Calculated properties

crystal	symmetry	theory	result
Ga2Ni2Ba	P21/c, #14	r2SCAN	average Bader volume of Ba 26.4 Å³; average Bader volume of Ni 17.2 Å³; average Bader volume of Ga 19.7 Å³
Lu2Si2O7	P-1	r2SCAN	average Bader volume of Lu 11.8 Å³; average Bader volume of Si 2.8 Å³; average Bader volume of O 14.0 Å³
InHgF	P4/nmm, #129	r2SCAN	average Bader volume of Hg 29.9 Å³; average Bader volume of In 21.8 Å³; average Bader volume of F 13.4 Å³
SnZnTi4	Pmmn, #59	r2SCAN	average Bader volume of Ti 14.1 Å³; average Bader volume of Zn 20.1 Å³; average Bader volume of Sn 27.3 Å³
Sc2CH2	P-3m1, #164	r2SCAN	average Bader volume of Sc 9.9 Å³; average Bader volume of C 17.3 Å³; average Bader volume of H 8.4 Å³
Ga2Sm	P6/mmm, #191	r2SCAN	average Bader volume of Sm 20.4 Å³; average Bader volume of Ga 22.4 Å³
SnPtSc2	P4/mmm, #123	r2SCAN	average Bader volume of Sc 11.5 Å³; average Bader volume of Pt 27.0 Å³; average Bader volume of Sn 31.1 Å³
C12H8Br2CoN4	Pnnm, #58	r2SCAN+rVV10	average Bader volume of Co 10.6 Å³; average Bader volume of C 10.7 Å³; average Bader volume of N 18.6 Å³; average Bader volume of H 5.8 Å³; average Bader volume of Br 32.9 Å³